Calculated properties

Task: estimate the RPBE ΔSCF on r2SCAN+rVV10 geometries result for a W atom (in ClOW; bonded to O and Cl, and to 3 W of the surface) of reacted WOCl4 (split into ClOW (on W) and 3 × Cl (on W)) on clean W(110) (0.88 nm⁻² coverage) (remark: not checked against measurements; other products may be lower; less sure for a transition metal in a compound).
Answer: core-level W 4f7/2 binding-energy shift (relative to W bonded to O and 4 Cl in gaseous WOCl4, after adding the adsorbate-free surface's work function) -6.24 eV

Task: estimate the PBEsol ΔSCF on r2SCAN+rVV10 geometries result for a W atom (bonded to O and 4 Cl, and to 2 Rh of the surface) of intact adsorbed WOCl4 on clean Rh(111) (1.01 nm⁻² coverage) (remark: not checked against measurements; partly dissociated, with a bond stretched by over 18%; at best metastable, as a reacted form is lower; less sure for a transition metal in a compound).
Answer: core-level W 4f7/2 binding-energy shift (relative to W bonded to O and 4 Cl in gaseous WOCl4, after adding the adsorbate-free surface's work function) -4.22 eV